[DFT-HSE06] Fe4MnRuPt4Ni2 in P4mm, #99: net spin moment = 1.91 μ_B/atom
[DFT-r2SCAN] Na2TcFCl5 in I4mm, #107: density of states within about 0.2 eV of the Fermi energy = 0.966 states/eV per atom
[DFT-PBEsol] Ti5VAg8 in Cmmm, #65, under biaxial strain of -1.2% in the (001) plane (remark: not the ground state): mean atomic volume = 16.0 Å^3/atom
[DFT-r2SCAN] GdH3 in P63/mmc, #194, under biaxial strain of +1% in the (0001) plane: net spin moment = 1.75 μ_B/atom
[DFT-r2SCAN] Bi2InS4I in C2/m, #12, under biaxial strain of -3% in the (001) plane: mean atomic volume = 26.8 Å^3/atom
[Stillinger-Weber (force field)] Cd4HgZnTe6 in P3m1, #156: shear modulus (VRH average) = 18.99 GPa, aggregate Young's modulus Y (VRH) = 49.89 GPa, single-crystal elastic constant C11 = 73.62 GPa, single-crystal elastic constant C12 = 33.29 GPa, single-crystal elastic constant C13 = 29.04 GPa, single-crystal elastic constant C33 = 72.35 GPa
[r²SCANh] Sc4N2Te3 in Pnma, #62, uniaxially strained by +3% along [100], zero transverse strain: computed smallest valence-to-conduction band gap at the same k-point = 1.822 eV
[SCAN+rVV10] LuMoN2 in R-3m, #166, in the ScMoN2 lattice: density of states within about 0.2 eV of the Fermi energy = 0.323 states/eV per atom, mean Fermi velocity ⟨vF⟩ = 5.435 10⁵ m/s
[DFT-PBEsol] Sc8AsP5S2 in Immm, #71: mean atomic volume = 18.0 Å^3/atom
[DFT-PBEsol] LaMoAl4 in Pmma, #51: mean atomic volume = 19.4 Å^3/atom
[MACE-MPA-0 (machine-learned potential)] Hg2SiTe4 in I-42m (remark: without LO-TO splitting): ω_max(Γ) = 321 cm⁻¹
[DFT-HSE06] ordered Ba0.8Sr0.2O in I4/m, #87: unit-cell edge length a = 8.631 Å, unit-cell parameter c = 5.462 Å, density = 5.852 g cm⁻³, average distance from each atom to its closest neighbor = 2.661 Å
[PET-OMAD-S (machine-learned potential)] Ba2BiBr in R-3m, #166: incompressibility = 22 GPa
[HSE03] Mg4Pt2Ag in R-3m, #166: computed energy band gap = 0.00 eV
[DFT-HSE06] BaCaV2O7 in C2, #5: formation energy = -2.88 eV/atom
[SCAN0] KMgBiF6 in P312, #149, 3 GPa: computed smallest valence-to-conduction band gap at the same k-point = 6.855 eV